c-indium oxide, pair made of a missing O atom and Zn on the In site (v<sub>O</sub>–Zn<sub>In</sub>), net charge +1, at the In lattice position having 6 O atoms 2.13 to 2.23 Å away / DFT-r2SCAN / Bader charge on a single In atom at 3.2 Å from the defect centre 1.87 e / Bader charge on a single In atom at 3.3 Å from the defect centre 1.87 e / Bader charge on a single O atom at 3.4 Å from the defect centre -1.28 e / Bader charge on a single In atom at 3.6 Å from the defect centre 1.93 e / Bader charge on a single O atom at 3.6 Å from the defect centre -1.27 e / Bader charge on a single O atom at 3.7 Å from the defect centre -1.27 e